Computed values

formula; symmetry; case; functional; remark; result
PdAuAg6; P4/mmm; -2% uniaxial strain along [001]; r²SCAN; -; "electronic DOS in a window of about ±0.2 eV centered on the Fermi energy 0.219 states/eV per atom; E_strain 0.761 meV/atom; uniaxial stress (tension positive) -0.853 GPa"
NbSSe; No. 187; -; r²SCAN; -; electronic DOS in a window of about ±0.2 eV centered on the Fermi energy 0.869 states/eV per atom
PdNiIn3; P3m1; +1.5% uniaxial strain along [11-20], other dimensions held; WC; -; electronic DOS in a window of about ±0.2 eV centered on the Fermi energy 0.315 states/eV per atom
silver chromium titanium sulfide AgCrTiS4; No. 10; -; GGA-PBEsol; -; "electronic DOS in a window of about ±0.2 eV centered on the Fermi energy 0.198 states/eV per atom; spin polarization P close to the Fermi level 19.59 %; maximum local spin moment 2.644 Bohr magnetons"
strontium hafnium manganese oxide Sr2HfMnO6; No. 123; -; r²SCAN; "not the ground state; doubtful"; "electronic DOS in a window of about ±0.2 eV centered on the Fermi energy 0.086 states/eV per atom; spin polarization P close to the Fermi level -14.03 %"
MgZr2N3Br; No. 123; -; GGA-PBEsol; -; "electronic DOS in a window of about ±0.2 eV centered on the Fermi energy 0.181 states/eV per atom; isotropic shear modulus μ (Hill approximation) 68.39 GPa; polycrystalline Young's modulus (Hill) 177.6 GPa; elastic stiffness constant C11 346.8 GPa; elastic stiffness constant C12 104.8 GPa; elastic stiffness constant C13 45.88 GPa"
AgGaSSe; -; freestanding sheet, at the lattice parameters of InGaSSe; PBE+D4; -; electronic DOS in a window of about ±0.2 eV centered on the Fermi energy 0.730 states/eV per atom
ordered AsGa0.5Al0.5N2; No. 156; at the lattice parameters of In2GaAlN4; GGA-PBE; -; "electronic DOS in a window of about ±0.2 eV centered on the Fermi energy 0.257 states/eV per atom; elastic stiffness constant C11 175.5 GPa; elastic stiffness constant C12 107.8 GPa; elastic stiffness constant C13 45.31 GPa; elastic stiffness constant C33 100.5 GPa; elastic stiffness constant C44 -45.40 GPa"